* reaction MoH2(Cp)* → MoH(Cp)* + H* on Mo/Si-terminated tetragonal MoSi2(110): rev-vdW-DF2 (remark: this method missed its lab check) barrier height from the adsorbed reactant to the transition state 0.37 eV
* β-Si3N4(0001) with NH2 and NH coverages of 6.0 and 6.0 nm⁻², band of the antisymmetric N-H stretch of weakly hydrogen-bonded NH2 bonded to Si (one mode per cell) at the reacting site after the step N-H* + Ru(EtCp)(dmpd) → N-Ru(EtCp)* + Hdmpd (dmpd = 2,4-dimethylpentadienyl), A_cell = 1.5 nm²: PBEsol (remark: such values missed their lab check in r2SCAN+rVV10; the product may have lower forms) harmonic normal-mode frequency 3468 cm-1
* Ge(110) with one H on each top Ge atom, etch step (*Ge)(*GeH)GeCl2 + Cl2(g) → (*GeH)GeCl3 + *GeCl (Cl2 breaking the Ge-Ge back bond; once the site has reacted with 1 HCl), A = 1.36 nm² per surface cell: ωB97M-V//r²SCAN+rVV10 (remark: not checked against measurements) ΔE from the separated reactants to the product -3.61 eV
* loss of one H atom from adsorbed PH2 to the surface, forming PH* and H*, on Si-terminated Mo5Si3(110): harmonic transition-state theory on rev-vdW-DF2 (remark: this method missed its lab check on barriers; the barrier may be too low, as DFT didn't follow the whole path) log10(kf/s⁻¹) at 200 °C 3.9, log10(kf/s⁻¹) at 300 °C 5.5, log10(kf/s⁻¹) at 400 °C 6.7, log10 of the site-normalized backward rate constant in s⁻¹ at unit coverages, 300 °C 5.8
* C on Si's site near the interface of SiO2 on the polar faces of 4H-SiC (model 3), 4.1 Å into the amorphous SiO2 from interface 1, the Si face, (0001), of 4H-SiC against SiO2, at a site bonded to 4 O: HSE06 (remark: one site in one model; shallow levels aren't counted; includes a wider rearrangement of the stack) stable charge state across the 4H-SiC band gap 0.00 e
* a-In–Ga–Zn–O with cation ratio In:Ga:Zn = 1:2:1, O atom (bonded to 1 In and 2 Ga; 3.06 Å from the defect) at interstitial H (charge -1; as H on metal; nearest metals Ga at 1.5 Å, Ga at 2.6 Å, Ga at 2.8 Å, Ga at 3.4 Å and Zn at 3.4 Å): r2SCAN (remark: not checked against measurements; a learned potential made the glass; usually not the lowest form at this charge; includes a lasting rearrangement of the glass; without the cell's charged background, about 0.2 eV higher per unit of positive charge; with the core hole its sign may differ) initial-state O 1s core-level binding energy shift relative to the O average in the defect-free film 0.17 eV, O 1s BE shift (initial state only, same atom, defective minus pristine) 0.24 eV
* monoclinic HfO2, hafnium-site tungsten paired with oxygen-site sulfur (WHf–SO), charge -1, spin 3/2, on the O site with 3 Hf at a mean 2.08 Å, about C1 symmetry, nucleus: O with 1 W at 2.08 Å and 3 Hf at 2.08 to 2.19 Å, 2.08 Å from the atom with the most spin: PBEsol on HSE06 geometries a_iso(¹⁷O) -0.02 MHz, electron–nuclear dipolar coupling constant T for ¹⁷O (A∥ = A_iso + 2T) 1.88 MHz, nuclear quadrupole coupling constant of ¹⁷O -1.40 MHz, spin density integrated over the atom's Voronoi cell 0.119 electrons
* cleavage of the Ge–Ge bond in the Ge cluster model Ge(GeH3)(OH)2-GeH3 by aqueous HF2⁻, 1 further explicit water, etchant at 1 mol/L, associative path: ωB97M-V/SMD//B3LYP-D4 (remark: this method missed its lab check; with so few waters the separated reactants lie too high, so the etchant seems too reactive) ΔG(separated reactants → product complex) at 25 °C -15.0 kJ mol⁻¹
* H2* → 2 H* on Si-terminated TaSi2(10-12) with 11.8 Si atoms per nm² preadsorbed, lateral cell area: 1.53 nm²: harmonic transition-state theory on r²SCAN+rVV10//rev-vdW-DF2 (remark: the same calculation in rev-vdW-DF2 missed its lab check on clean surfaces' barriers) log10(kf/s⁻¹) at 200 °C 5.6, log10(kf/s⁻¹) at 300 °C 6.4, log10(kf/s⁻¹) at 400 °C 6.9, log10 of the site-normalized backward rate constant in s⁻¹ at unit coverages, 300 °C -2.2, log10 of the probability of reaction per surface impingement from the gas at 300 °C -5.6
* amorphous In-Ga oxide (In:Ga = 2:1), O atom (bonded to 3 In; 3.92 Å from the defect) at an O vacancy holding one H (charge +1; as H on metal; the missing O was bonded to 2 In and 1 Ga; nearest metals Ga at 1.9 Å, In at 2.3 Å, In at 2.6 Å, In at 3.2 Å and In at 3.4 Å): HSE06 on r²SCAN geometries (remark: such values missed their lab check; a learned potential made the glass) ¹⁷O quadrupole coupling constant (C_Q) 6.07 MHz
* amorphous In-Ga-Zn oxide (In:Ga:Zn = 2:1:2), O atom (bonded to 2 In and 1 Ga; 3.29 Å from the defect) at interstitial H (charge +1; as a hydroxyl; nearest metals In at 2.6 Å, In at 2.7 Å, Ga at 2.7 Å, In at 2.8 Å and In at 3.0 Å): HSE06 on r²SCAN geometries (remark: such values missed their lab check; a learned potential made the glass) ¹⁷O quadrupole coupling constant (C_Q) 4.48 MHz
* BN (F-43m), interstitial Cr, neutral: r2SCAN (remark: rough, as an atom is too loosely held to be harmonic) on-site force constant of Cr along the softest direction 58.4 eV/Å², intermediate principal value of the onsite force-constant tensor Φii of the chromium atom 65.0 eV/Å², Cr self-force constant along the stiffest principal axis 65.7 eV/Å²
* α-Ga2O3 (R-3c), gallium-site manganese (MnGa), charge state +1, 3 unpaired electrons, free-carrier scattering neglected, defect concentration 1 × 10²⁰ cm⁻³: r²SCAN + T-matrix and Boltzmann transport (remark: this method missed its lab check on dopants that give free carriers; the defect's scattering is probably a little low; leaves out scattering by the defect's spin or reorientation) average phonon-defect relaxation rate 1/τ at 1.5 THz, force-constant change only 0.26 ns⁻¹, average phonon-defect relaxation rate 1/τ at 2 THz, force-constant change only 0.99 ns⁻¹, average phonon-defect relaxation rate 1/τ at 3 THz, force-constant change only 8.2 ns⁻¹, average phonon-defect relaxation rate 1/τ at 4 THz, force-constant change only 37 ns⁻¹, average phonon-defect relaxation rate 1/τ at 6 THz, force-constant change only 24 ns⁻¹, average phonon-defect relaxation rate 1/τ at 8 THz, force-constant change only 48 ns⁻¹
* p(2×2) asymmetric-dimer phase of bare Si(100), band of the rock of CH3 bonded to N (mixed with the bend of CH bonded to two C and Hf; antisymmetric N-C stretch of CH3 bonded to N; the 2nd highest in wavenumber of 3 such; 8 modes per cell) at the reacting site after the step HfCp(NMe2)3 → Hf(C5H5)(NMe2)2* + NMe2*, A_cell = 1.2 nm²: r²SCAN+rVV10 (remark: the product may have lower forms) contrib. of named motion to band 73 %
* MgO, magnesium-site gallium paired with magnesium-site gallium (GaMg–GaMg), charge +1, spin 1/2, about C2v symmetry, nucleus: O with 5 Mg at 2.08 to 2.12 Å and 1 Ga at 2.16 Å, 2.16 Å from the atom with the most spin, mean of 2 alike: r²SCAN on HSE06 geometries (remark: this charge is never the stable one; in a test radical the isotropic part was over 25% off the all-electron value) a_iso(¹⁷O) -122 MHz, electron–nuclear dipolar coupling constant T for ¹⁷O (A∥ = A_iso + 2T) -10.3 MHz
* ScF3(100) at its fivefold site, ligand transfer F* + BCl3 → Cl* + BFCl2, which hands Cl to a top Sc atom (originally bonded to 5 F; already with 1 Cl in place of as many F), 1.62 nm² cell: HSE06-D3(BJ)//r²SCAN+rVV10 (remark: not checked against measurements) energy of adsorption before the reaction step (negative if bound) -1.32 eV, reaction energy from the separated reactants to the separated products, in the surface's lowest form found -0.20 eV
* splitting of surface-bound N2H4 into surface-bound NH2NH and one hydrogen adatom on ruthenium (0001) precovered with methylcyclopentadienyl at an areal density of 1.9 nm⁻², lateral cell area: 1.59 nm²: rev-vdW-DF2 (remark: this method missed its lab check on clean surfaces' barriers; the clean surface's cell may differ in width) change in transition-state energy from the clean surface, with both energies relative to the gas 0.40 eV
* F-43m BAs with [Si_B] = 2.3×10²¹ cm⁻³ (6.25% of B sites), neutral dopants in a periodic supercell, undoped r2SCAN lattice parameters, without SOC: LAK on r²SCAN geometries (remark: not checked against measurements) Fermi level position above the CBM (pristine host, same electron density, compensating jellium) 0.437 eV
* a-In–Ga–Zn–O with cation ratio In:Ga:Zn = 4:2:3, O atom (bonded to 2 In, 1 Ga and 1 Zn; 2.82 Å from the defect) at an O vacancy with one H 3.4 Å away (charge -1; as H on metal; the missing O was bonded to 1 In, 1 Ga and 2 Zn; the metals nearest to the vacant site are In at 1.4 Å, In at 2.1 Å, In at 2.1 Å, Zn at 3.0 Å and Ga at 3.4 Å): HSE06 on r²SCAN geometries (remark: such values missed their lab check; a learned potential made the glass; metals trap two of the electrons, and in HSE06 such forms are almost never as stable as charge +1) ¹⁷O quadrupole coupling constant (C_Q) -2.34 MHz
* monoclinic ZrO2 (P21/c), zirconium-site yttrium paired with oxygen-site chlorine (YZr–ClO), charge -1, spin 1/2, on the O site with 3 Zr at a mean 2.09 Å, about C1 symmetry, nucleus: Zr with 6 O at 2.09 to 2.29 Å and 1 Cl at 2.46 Å, with the most spin: PBEsol on HSE06 geometries (remark: hardly checked against measurements for such a metal; the orbital term is left out, and may be large; the isotropic part lacks core polarization) b(⁹¹Zr) (axial hf coupling, A∥ = a + 2b) 8.59 MHz
* bare tetragonal SrTiO3(001), TiO2-ended, ordered monolayer of the carboxylic acid C9H18O2 (R-COOH → RCOO* + H*, R = octyl, H* on a surface anion), 4.95 molecules per nm², 3 per cell: rev-vdW-DF2 (remark: this kind of calculation missed its lab check; such changes were mostly too negative) work function change upon coating (vacuum level shift, no band bending) -0.76 eV
* aqueous conversion of [Zr(HPO4)(OH)(H2O)4]⁺ (pentagonal bipyramidal, singlet, ligand bound by 2 phosphoryl O, protonated at phosphoryl O) to [Zr(H2PO4)(OH)2(H2O)4]⁺ (pentagonal bipyramidal, singlet, ligand bound by 1 phosphoryl O, protonated at phosphoryl O ×2), balanced by liquid water; ligand, in any protonation state: phosphate: PBE0-D3(BJ)/SMD//B3LYP-D4 with no outer waters (remark: not checked against measurements) standard-state Gibbs free energy change (25 °C) 12.3 kJ mol⁻¹
* gaseous CoCp(thf), name: (cyclopentadienyl)(tetrahydrofuran)cobalt: binary-encounter-Bethe (BEB) theory on G0W0 levels//ωB97X-D3(BJ) (remark: not checked against measurements) k_ion (Maxwellian electrons, kBT = 2 eV) 2.5e-15 m³/s, k_ion (Maxwellian electrons, kBT = 3 eV) 1.2e-14 m³/s, k_ion (Maxwellian electrons, kBT = 5 eV) 5.3e-14 m³/s, k_ion (Maxwellian electrons, kBT = 10 eV) 2.3e-13 m³/s
* initially bare ZrN(100) after replacing 1.2 N per nm² with O, A = 0.84 nm² per surface cell: r²SCAN+rVV10 number of broken back bonds per cell 0
* silver (111) surface, bare before adsorption, with 1.2 × 10¹⁴ H atoms/cm² adsorbed, A = 0.86 nm² per surface cell: r²SCAN+rVV10 (remark: from a provisional projection) average H-Ag ICOHP for added H at an fcc hollow site bonded to 3 Ag -1.18 eV, average H-Ag bond order (ICOBI) for added H at an fcc hollow site bonded to 3 Ag 0.17
* tetragonal (P42/nmc) ZrO2 with Eu on 12.5% of the cation sites and compensating vacancies on 3.12% of the O sites, stress-free, one quasi-random Zr28Eu4O62 cell: PBEsol (remark: not checked against measurements; 4f levels left out) calculated electronic band gap (counting any defect levels) 3.90 eV
* reaction AlH3(N(CH3)3)* → AlH3* + N(CH3)3* on Al/Ni-terminated NiAl(110) precovered with 3.0 (EtCp) per nm², lateral cell area: 1.64 nm²: harmonic transition-state theory on rev-vdW-DF2 (remark: this method missed its lab check on clean surfaces' barriers; the layer rearranges into a higher form than its reference, and a lower one may exist; only an estimate, as no saddle converged; may be too fast, as any rise to the separated fragments isn't counted) log10(kf/s⁻¹) at 200 °C 5.1, log10(kf/s⁻¹) at 300 °C 6.3, log10(kf/s⁻¹) at 400 °C 7.1
* bond scission in SiClI* yielding SiCl* + I* on Si-terminated HfSi(210) (axes chosen so that b < c < a): optB88-vdW//rev-vdW-DF2 (remark: the same calculation in rev-vdW-DF2 missed its lab check) barrier height from the adsorbed reactant to the transition state 0.09 eV
* Co (Fm-3m), Mn-C pair (Mn on Co's site and interstitial C), 108-site supercell, 1.95 Å apart, sharing 4 host neighbours, C beside 5 Co, antiparallel moments: r2SCAN (remark: not checked against measurements; r2SCAN overstates cobalt's moment) E_bind (> 0 attractive, < 0 repulsive) 0.237 eV
* HfO2 (polar orthorhombic Pca2₁) doped with Nd on 6.25% of the cation sublattice and charge-balanced by vacancies on 1.56% of O sites, biaxially strained (+2%) (111) film, single Hf30Nd2O63 SQS, coherent polarization reversal by exchange of the polar and nonpolar spacer layers: LDA (remark: not checked against measurements) energy offset of the reversed-polarization state from the starting state, without dopant migration 15.2 meV per formula unit, Ps = ΔP/2 along the c axis 42.2 μC/cm2
* gaseous WOCl4(py), name: tetrachlorooxo(pyridine)tungsten: PBE0-D3(BJ)//ωB97X-D3(BJ) (remark: not checked against measurements) first vertical ionization energy 9.88 eV, adiabatic IE 9.22 eV, VEA 2.88 eV, EA_ad 3.12 eV, anion VDE 3.34 eV
* orthorhombic Si2CN4 (Aea2), carbon-site iron (FeC), μ_Fe = -0.31 eV and μ_C = 0 eV, referenced to the elements: r²SCAN with HSE06 band edges (remark: not converged with the cell's size; the host itself is unstable; the chemical potentials are unsure; not checked against measurements) defect formation energy of the +2 charge state for EF at the valence band edge 3.01 eV